Compound	Space group	Case	Functional	Remark	Result
pristine AlN(101̄0)	-	ordered monolayer of the carboxylic acid C12H22O2 (R-COOH → RCOO* + H*, R = undec-10-enyl, H* on a surface anion), 2.59 molecules/nm², 2 per cell	BEEF-vdW on rev-vdW-DF2 geometries	this kind of calculation missed its lab check; such changes were mostly too negative	WF shift vs. uncoated substrate (flat-band vacuum-level step) -1.11 eV
pristine Cu(111)	-	surface Cu atom (bonded to H and 9 Cu; level with the adsorbate-free surface's top heavy atom; one of 3 alike) beside reacted SiH3(OH) (split into H3OSi (on Cu) and H (on Cu)), surface concentration Γ = 1.14 nm⁻²	PBEsol ΔSCF on r2SCAN+rVV10 geometries	its lab check passed, but had no case like this; other products may be lower	Cu 2p3/2 BE (vs. E_F, one-point calibration to experiment) 932.70 eV; ΔE_B(Cu 2p3/2) relative to the substrate line -0.11 eV
Ni-site Co at the commensurate NiAl(110)/3C-SiC(111) heterointerface, Si-terminated on the SiC side	-	Ni-site substitutional solute 0.9 Å off the interface plane, 1 solute per 1.16 nm², 10:14 surface-cell ratio, 10.9° in-plane rotation, SiC under 1.4% and -0.6% strain	DFT (r2SCAN)	not checked against measurements; an idealized interface, with no sites tried inside the SiC	segregation energy E_seg (zero: solute substituting in bulk NiAl, negative: bound) -0.07 eV
orthorhombic HfO₂ (hafnium oxide)	Pca2₁, #29	complex of a Mg atom occupying a Hf lattice site and a C atom occupying an O lattice site, charge +1, spin 1/2, on the O site with 3 Hf at a mean 2.10 Å, about C1 symmetry, nucleus: Hf with 6 O at 2.10 to 2.26 Å and 1 C at 2.26 Å, 2.26 Å from the atom with the most spin	PBEsol on HSE06 geometries	the electron may be partly the host's own	Voronoi atomic spin population ρ 0.072 electrons
reaction AlH3(N(CH3)3)* → AlH3* + N(CH3)3* on Al/Sc-terminated Al3Sc(111) precovered with 3.0 (Cp) per nm²	-	cell cross-section 2.03 nm^2	rev-vdW-DF2	this method missed its lab check on clean surfaces' barriers; may include a further rebuilding of the surface; no saddle was found on the path; the clean surface's cell may differ in width	adsorbate-induced change in the proposed pathway's maximum energy with respect to the clean surface (gas reference) 0.19 eV
gaseous Cu(OiPr)	-	name: isopropoxocopper	G0W0@ωB97X-D3(BJ)//ωB97X-D3(BJ)	not checked against measurements	ionization energy of occupied level 1, counted from the highest, degenerate levels grouped 8.5 eV; ionization energy of occupied level 2, counted from the highest, degenerate levels grouped 8.7 eV; ionization energy of occupied level 3, counted from the highest, degenerate levels grouped 10.1 eV; ionization energy of occupied level 4, counted from the highest, degenerate levels grouped 10.6 eV; ionization energy of occupied level 5, counted from the highest, degenerate levels grouped 10.8 eV; ionization energy of occupied level 6, counted from the highest, degenerate levels grouped 10.9 eV
the reaction MoOCl4* → MoCl4* + O* on Mo(321) precovered with 7.2 CH3 per nm²	-	1.11 nm² cell	harmonic transition-state theory on RPBE//rev-vdW-DF2	the layer rearranges into a higher form than its reference, and a lower one may exist; the barrier may be too high, as the path starts above the reactants' lowest state; the search may have missed a lower arrangement of the layer; may be too fast, as any rise to the separated fragments isn't counted; the reactant is unbound in this method, so this means little	log10 of the forward rate constant in s⁻¹ at 200 °C -0.9; log10 of the forward rate constant in s⁻¹ at 300 °C 1.7; log10 of the forward rate constant in s⁻¹ at 400 °C 3.5
ZnTe (zinc telluride)	-	Sn atom occupying a Zn lattice site, 1×10²⁰ cm⁻³ neutral defects, tin relaxed off-site into a vacancy–interstitial-like configuration	HSE06 (partly with r2SCAN force constants) + T-matrix and Boltzmann transport	the same calculation in r2SCAN missed its lab check	k_L (T = 200 K) 10.5 W/m-K; k_L (T = 400 K) 6.50 W/m-K; k_L (T = 600 K) 4.68 W/m-K